Calculated properties

[PET-MAD-S 1.6 (machine-learned potential)] HgZn2Te3 (mercury zinc telluride) in No. 119: bulk modulus = 45 GPa
[DFT (PBEsol)] NbB3 (niobium boride) in No. 15, Ta_{Nb} center, x_Ta = 25%: density of states within about 0.4 eV of the Fermi level = 0.236 states/eV per atom
[DFT-LDA] MgZrTa2O8 (magnesium zirconium tantalum oxide) in No. 3, P_{O} center (site 2 of 4), 1 of 16 replaced: net spin moment of the cell = 0.982 μB, largest spin moment on one atom = 0.263 μB
[BLYP] LaHS2 in No. 11, (110) surface, 10.1 Å thick film (remark: doubtful: it includes the strain energy of another functional's geometry): surface energy = 0.59 J/m2
[HSE06 hybrid DFT] Mg2TeS in No. 8: theoretical band gap = 2.81 eV
[HISS] TaMoSe4 (tantalum molybdenum selenide) in No. 51, ultrathin sheet, layer count 2: density of states within about 0.2 eV of the Fermi level = 0.361 states/eV per atom
[DFT (PBEsol)] Pt9InSn2 intermetallic in No. 123, neutral V_{Pt} center (site 3 of 4), pure-element reservoirs, 24-atom supercell: formation energy = 1.24 eV
[r2SCAN meta-GGA] Y2Pd6Sb3 in P-62m: formation energy = -0.73 eV/atom
[r2SCAN meta-GGA] C40 VSi2 in No. 181, (11-20) surface, 9.8 Å thick film: mean distance to the nearest neighbour = 2.456 Å, distance between the film's outermost nuclei = 8.999 Å, shortest distance between two atoms = 2.395 Å
[HISS] Sc4Rh2Ga intermetallic in No. 166, (0001) surface, 21.8 Å thick film (remark: doubtful: it includes the strain energy of another functional's geometry): surface energy = 1.13 J/m2
[DFT (PBEsol)] Ba2CuZn in P63/mmc: density of states within about 0.2 eV of the Fermi level = 0.831 states/eV per atom
[HISS] Ba3Fe2InO9 in P-3m1, Ga substituting for Fe, 1 in 4: density of states within about 0.4 eV of the Fermi level = 0.168 states/eV per atom, spin polarisation near the Fermi level = 23.46 %, net spin moment of the cell = 9 μB, largest spin moment on one atom = 3.273 μB
[DFT-LDA] Zr2Ti2C3N in No. 166: density of states within about 0.2 eV of the Fermi level = 0.244 states/eV per atom
[r2SCAN meta-GGA] Tl5Br4I in No. 139: mean electron effective mass = 0.35 m_e
[GAM] TiBiSe2 in P-6m2, neutral Bi vacancy, 36-atom cell: density of states within about 0.4 eV of the Fermi level = 0.434 states/eV per atom, spin polarisation near the Fermi level = 33.93 %, largest spin moment on one atom = 0.705 μB
[r2SCAN meta-GGA] Sc3SiS2 in No. 12, Ti_{Sc} center (site 1 of 2), 1 of 15 replaced: lattice constant a = 6.457 Å, lattice constant b = 11.28 Å, lattice constant c = 3.727 Å, mean distance from the doped site to its 6 nearest neighbours = 2.597 Å, change in volume per atom = -1.209 %
[r2SCAN meta-GGA] Mg9LaGa3 intermetallic in No. 2: density of states within about 0.4 eV of the Fermi level = 0.373 states/eV per atom
[HSE06 hybrid DFT] RuIrCo3 intermetallic in No. 44, (010) surface, 5.3 Å thick film (remark: doubtful: it includes the strain energy of another functional's geometry): surface energy = 1.94 J/m2
[HSE06 hybrid DFT] TaRh2Ga intermetallic in No. 123, neutral V_{Ga} center, 32-atom supercell: density of states within about 0.4 eV of the Fermi level = 0.457 states/eV per atom
[BEEF-vdW] NpCo2 intermetallic in No. 227, Ni_{Co} center, 1 of 16 replaced (remark: doubtful): density of states within about 0.4 eV of the Fermi level = 2.035 states/eV per atom, spin polarisation near the Fermi level = 60.11 %, net spin moment of the cell = 19.08 μB, largest spin moment on one atom = 3.272 μB
[optB88-vdW] BaMgGe (barium magnesium germanide) in No. 129: density of states within about 0.4 eV of the Fermi level = 0.150 states/eV per atom
[DFT (PBEsol)] In4GaAl3N8 (indium gallium aluminum nitride) in No. 6, neutral V_{In} center (site 4 of 4), 32-atom supercell: net spin moment of the cell = 3 μB, largest spin moment on one atom = 0.555 μB
[HISS] Ti3Zn2O (titanium zinc oxide), thin (001)-oriented layer, thickness: approx. 8 Å, indexing: ordered cell: theoretical band gap = 0.00 eV
[DFT (PBEsol)] Ti8Al4C3N in No. 10: density of states within about 0.4 eV of the Fermi level = 0.397 states/eV per atom
[DFT (PBEsol)] HgZn2S2Se in No. 156, (11-20) surface, 7.9 Å thick film: electron affinity = 4.31 eV
[MACE-MPA-0 (machine-learned potential)] Ba3Sr3Ca8 in P-1, neutral Ba vacancy (next to 2 Ba, 6 Ca and 4 Sr), 28-atom cell, from the pure elements: formation energy = 0.87 eV
[DFT-LDA] InAl3AsSb3 in Cm, (010) surface, 6.5 Å film: ionization energy = 5.15 eV
[DFT (PBEsol)] CeCo2Ge2 (cerium cobalt germanide) in No. 139, (100) surface, 4.0 Å thick film: electron affinity = 4.04 eV
[DFT-LDA] Ca2MgCu2 in P-3m1, neutral Cu vacancy, 30-atom cell: density of states within about 0.4 eV of the Fermi level = 0.668 states/eV per atom
[r2SCAN meta-GGA] AlSnS2 (aluminum tin sulfide) in No. 166, (11-20) surface, 6.9 Å thick film: mean distance to the nearest neighbour = 2.409 Å, distance between the film's outermost nuclei = 6.303 Å, shortest distance between two atoms = 2.254 Å
[vdW-DF2] thortveitite (Sc2Si2O7) in C2/m, Re substituting for Sc, 1 in 8 (remark: doubtful: it includes the strain energy of another functional's geometry): substitution energy = 8.79 eV
[DFT-LDA] NiPd2Fe intermetallic in No. 123 (remark: doubtful: it includes the strain energy of another functional's geometry): energy of mixing from Ni3Fe and Pd3Fe in the Pm-3m structure = 31.05 meV/atom